Calculated properties

At the r2SCAN meta-GGA level, MgCu2Ag (P4mm, No. 99) shows a calculated density of 7.33 g cm⁻³, a signed distance to the hull of all other phases (positive above) of 91 meV atom⁻¹, an atomisation energy per atom of 3.11 eV/atom and a density of states at the Fermi level of 0.30 per eV per atom. According to optB86b-vdW, K2CuP (Cmcm) has a calculated density of 2.81 g cm⁻³ and a signed distance to the hull of all other phases (positive above) of -32 meV atom⁻¹. At the r2SCAN meta-GGA level, NiMnTi2N4 (P4/mmm, No. 123) shows a calculated density of 5.95 g cm⁻³, a signed distance to the hull of all other phases (positive above) of 73 meV atom⁻¹, an atomisation energy per atom of 5.62 eV/atom and a density of states at the Fermi level of 0.25 per eV per atom. At the r²SCAN+rVV10 level, CoGaSb2 (Pm) shows a calculated density of 6.80 g cm⁻³, a signed distance to the hull of all other phases (positive above) of 152 meV atom⁻¹, an atomisation energy per atom of 3.43 eV/atom and a density of states at the Fermi level of 0.33 per eV per atom. At the r2SCAN meta-GGA level, ThFeCH (Pmmm, No. 47) shows a calculated density of 9.46 g cm⁻³, a signed distance to the hull of all other phases (positive above) of 114 meV atom⁻¹, an atomisation energy per atom of 5.43 eV/atom and a density of states at the Fermi level of 0.28 per eV per atom. According to r2SCAN meta-GGA, CaMo (P21/m, No. 11) has a calculated density of 3.86 g cm⁻³, a signed distance to the hull of all other phases (positive above) of 68 meV atom⁻¹, an atomisation energy per atom of 3.79 eV/atom and a density of states at the Fermi level of 0.51 per eV per atom. At the r2SCAN meta-GGA level, magnesium selenide (MgSe) (P4/nmm, No. 129) shows a calculated density of 3.45 g cm⁻³, a signed distance to the hull of all other phases (positive above) of 147 meV atom⁻¹ and an atomisation energy per atom of 3.44 eV/atom. When MgSe (phase not stated) is measured, the cohesive energy is 662 kJ/mol (heats of formation). When MgSe (rock salt, Fm-3m) is measured, the density is 4.2 g/cm³. According to r2SCAN meta-GGA, VNiSb (F-43m) has a calculated density of 7.61 g cm⁻³, a signed distance to the hull of all other phases (positive above) of 36 meV atom⁻¹, an atomisation energy per atom of 4.18 eV/atom and a density of states at the Fermi level of 0.59 per eV per atom. According to r²SCAN+rVV10, K3Hg(NO2)4(NO3) (Pnma, No. 62) has a calculated density of 3.28 g cm⁻³, a signed distance to the hull of all other phases (positive above) of 107 meV atom⁻¹ and an atomisation energy per atom of 3.75 eV/atom. At the r2SCAN meta-GGA level, Hf4NiB (P-6, No. 174) shows a calculated density of 12.72 g cm⁻³, a signed distance to the hull of all other phases (positive above) of 204 meV atom⁻¹, an atomisation energy per atom of 6.28 eV/atom and a density of states at the Fermi level of 0.97 per eV per atom. At the r2SCAN meta-GGA level, Ca2TiO4 (Pnma, No. 62) (NM calculation) shows a calculated density of 3.08 g cm⁻³ and an atomisation energy per atom of 6.27 eV/atom. According to r²SCAN+U, Mn2IrO6 (Pbcn, No. 60) has a calculated density of 7.56 g cm⁻³, a signed distance to the hull of all other phases (positive above) of 49 meV atom⁻¹ and a density of states at the Fermi level of 0.07 per eV per atom. According to r2SCAN meta-GGA, BaPdSc2O6 (I4/mmm, No. 139) has a calculated density of 4.82 g cm⁻³, a signed distance to the hull of all other phases (positive above) of 241 meV atom⁻¹ and an atomisation energy per atom of 5.64 eV/atom. At the r²SCAN+rVV10 level, BiSnCl5 (P21/c) shows a calculated density of 4.56 g cm⁻³, a signed distance to the hull of all other phases (positive above) of -1 meV atom⁻¹ and an atomisation energy per atom of 3.02 eV/atom. At the r2SCAN meta-GGA level, CaYCo2C2 (P-4m2, No. 115) shows a calculated density of 4.76 g cm⁻³, a signed distance to the hull of all other phases (positive above) of 114 meV atom⁻¹, an atomisation energy per atom of 5.30 eV/atom and a density of states at the Fermi level of 0.51 per eV per atom. According to r²SCAN+U, Cu2ZnNiO5 (P2/m, No. 10) has a calculated density of 6.20 g cm⁻³, a signed distance to the hull of all other phases (positive above) of 47 meV atom⁻¹ and a density of states at the Fermi level of 0.13 per eV per atom.